Calculated properties

| Compound | Space group | Case | Method | Remark | ΔE_sub [eV] |
|---|---|---|---|---|---|
| ordered AlP0.2Sb0.8 | #8 | P-site As, site fraction 1/5 | r²SCAN+rVV10 | - | 0.1 |
| ZrWCoSi2 | I-4m2 | Mo substituting for W, 1 in 5 | r2SCAN | doubtful | -0.4 |
| Sr2Ag3ZnAl4 | C222 | Mg substituting for Ag (4-fold site), 1 in 9 | HSE06 | - | 0.3 |
| ordered GaP0.5As0.5 | #6 | P-site Se (site 1 of 4), site fraction 1/8 | r2SCAN | doubtful | 0.8 |